First-principles data

Ti4Al3 (P6/mmm), +1.5% shear strain between [1-100] and [0001] | EAM (force field) (remark: doubtful: it relaxed to a cell whose proportions differ from the given one's by over 8%) | energy relative to the unstrained cell: 0.369 meV/atom | shear stress: 0.472 GPa
NaH3N3C3O3Cl (R3m), -1.5% biaxial strain in the (0001) plane | DFT (r2SCAN) | energy relative to the unstrained cell: 1.238 meV/atom | mean in-plane stress, positive in tension: -0.993 GPa
ordered In0.2Ga0.2Al0.6N (R3m), +3% biaxial strain in the (0001) plane, other dimensions held | DFT (PBEsol) | energy relative to the unstrained cell: 26.64 meV/atom | mean in-plane stress, positive in tension: 11.68 GPa
FeSi-type ruthenium monosilicide (P213), +1% uniaxial strain along [110] | PET-MAD-S 1.6 (machine-learned potential) | energy relative to the unstrained cell: 0.635 meV/atom | uniaxial stress, positive in tension: 1.758 GPa
BaAl2O4 (P6322), +1.5% uniaxial strain along [0001] | DFT (PBEsol) | energy relative to the unstrained cell: 1.848 meV/atom | uniaxial stress, positive in tension: 2.847 GPa
BSe (boron monoselenide) (R-3m), +2% biaxial strain in the (0001) plane | MACE-MPA-0+D3(BJ) (machine-learned potential) | energy relative to the unstrained cell: 9.099 meV/atom | mean in-plane stress, positive in tension: 3.772 GPa
ordered Sn0.25Si0.75 (Cmcm), -2.25% biaxial strain in the (100) plane, other dimensions held | AM05 (remark: doubtful) | energy relative to the unstrained cell: 11.79 meV/atom
ordered Sr0.5Ca0.5Sb2 (P-1), +1% biaxial strain in the (001) plane | r2SCAN+rVV10 | energy relative to the unstrained cell: 1.558 meV/atom | mean in-plane stress, positive in tension: 0.776 GPa
ScSnIO6 (P312), +2.4% biaxial strain in the (0001) plane | DFT (r2SCAN) | energy relative to the unstrained cell: 12.16 meV/atom | mean in-plane stress, positive in tension: 5.672 GPa
CaWO4 (calcium tungstate) (P2/c), -0.8% biaxial strain in the (100) plane | DFT (r2SCAN) | energy relative to the unstrained cell: 0.928 meV/atom | mean in-plane stress, positive in tension: -1.493 GPa
hexagonal tricobalt nitride, -2.25% biaxial strain in the (11-20) plane | DFT (r2SCAN) (remark: doubtful) | energy relative to the unstrained cell: 11.52 meV/atom | mean in-plane stress, positive in tension: -8.727 GPa
Sc3In2GaN6 (P3m1), +2.25% shear strain between [1-100] and [0001] | DFT (r2SCAN) | energy relative to the unstrained cell: 1.221 meV/atom | shear stress: 1.216 GPa